Calculated properties

WC predicts that the (101) surface of Ca3Y in P4/nmm (11.1 Å film) has a density of electronic states g(E) within roughly 0.2 eV on either side of the Fermi level of 1.315 states/eV per atom.

PBEsol gives CaIrO4 in P21/c a theoretical electronic band gap of 0.00 eV.